First-principles data

Compound & Symmetry & Case & Theory & Remark & Result \\
\hline
L12 TiAl3 & Pm-3m & - & HSEsol & - & density of states within about 0.4 eV of the Fermi level 0.428 states/eV per atom \\
monoclinic GePdS$_4$ & No. 10 & P = 2 GPa & DFT (LDA) & without LO-TO splitting & top optical phonon 358 cm-1 \\
monoclinic Ag$_2$Au$_2$CsP$_2$Rb & No. 5 & - & DFT-PBEsol & doubtful & mean electron mass 0.17 m_e \\
tetragonal AlMnW & No. 107 & in the CrMnAl lattice & DFT-HSE06 & - & density of states within about 0.2 eV of the Fermi level 0.313 states/eV per atom; mean Fermi velocity 4.568 10⁵ m/s \\
orthorhombic CNRuTa & No. 38 & - & DFT-HSE06 & - & energy of formation -0.1 eV/atom \\
hexagonal GaInO$_7$Zn$_4$ & No. 194 & (0001) plane strained biaxially by +2.4% & DFT-PBEsol & doubtful & mean electronic relative permittivity 4.889; long-wavelength refractive index (mean over directions) 2.211 \\
orthorhombic Cd$_5$Se$_3$Te$_2$ & No. 44 & - & DFT-r2SCAN & - & volume 31 Å³/atom \\
cubic Be$_3$HgTe$_4$ & No. 215 & (110) plane strained biaxially by +3% & PET-OMAD-S (machine-learned potential) & - & energy relative to the unstrained cell 14.20 meV/atom; mean in-plane stress, positive in tension 2.958 GPa \\
orthorhombic Pt$_3$Rb$_2$Se$_4$ & No. 69 & - & vdW-DF3-opt2 & - & mean electron mass 0.62 m_e \\
hexagonal CoO$_2$Sn & No. 194 & in the CrSnO$_2$ lattice & DFT-PBEsol & - & lowest optical phonon at the zone centre (negative if imaginary) 39.58 cm⁻¹ \\
ordered GeS0.2Se0.2Te0.6 & Cm & - & DFT-PBEsol & - & lowest optical phonon at the zone centre (negative if imaginary) 43.20 cm⁻¹ \\
monoclinic C$_3$GeSi$_2$SnTa & No. 8 & - & HSE12s & - & calculated band gap 0.0 eV \\